crystal  symmetry  system  theory  remark  result
Ca2Ir2GaSi  P4mm, no. 99  -  MACE-MPA-0 (machine-learned potential)  -  elastic stiffness c44 31.24 GPa; ν (Hill average) 0.275; longitudinal wave velocity of the polycrystalline aggregate 4.091 km/s; polycrystalline shear wave velocity 2.278 km/s; Debye temperature derived from elastic moduli 275.8 K
Y3CuAl3Si2  P-62m  (10-10) surface, 11.9 Å film  PBEsol  -  theoretical energy gap 0.00 eV
AuCuIn2Sn4  P3m1, no. 156  -  SCAN+rVV10  -  density of states within about 0.4 eV of the Fermi energy 0.448 states/eV per atom
Rb2NaCuF6  Fm-3m, no. 225  -  PBEsol  -  Voigt–Reuss–Hill shear modulus 24.52 GPa; Young's modulus (Voigt–Reuss–Hill average) 62.32 GPa; elastic stiffness c11 85.46 GPa; elastic stiffness c12 25.34 GPa; elastic stiffness c44 21.39 GPa; largest local spin magnetic moment μ_spin 1.091 μB
NiRh3Al8  Pm-3m, no. 221  -  PBEsol  -  bulk modulus B0 130 GPa
Ba4TeI4(010) slab  C2/m, no. 12  9.7 Å film  HSEsol  -  work function Φ 2.14 eV
Ca3Mg3In2Ga(10-10) slab  P-62m, no. 189  20.6 Å film  HSE06  -  work function Φ 3.14 eV
YMn2Ge2(100) slab  I4/mmm, no. 139  3.9 Å film  HSE06  -  density of states within about 0.2 eV of the Fermi energy 0.329 states/eV per atom; spin polarization ratio near the Fermi energy -7.34 %; largest local spin magnetic moment μ_spin 3.959 μB
V5Al  C2/m, no. 12  -  r2SCAN  -  lattice parameter a 4.318 angstrom; lattice constant b 12.38 angstrom; lattice constant c 3.048 angstrom
Ti2VMoC4  R3m  (11-20) surface, 7.5 Å film  HSE12s  -  theoretical energy gap 0.00 eV
PbBiO2F  P21/m, no. 11  Li_Pb, 1 in 6  r2SCAN  doubtful: it includes the strain energy of another functional's geometry  substitutional energy 0.23 eV
MnCo3Ru2  Amm2  -  SevenNet-l3i5 (machine-learned potential)  -  polycrystalline shear wave velocity 2.814 km/s; Debye temperature derived from elastic moduli 410.6 K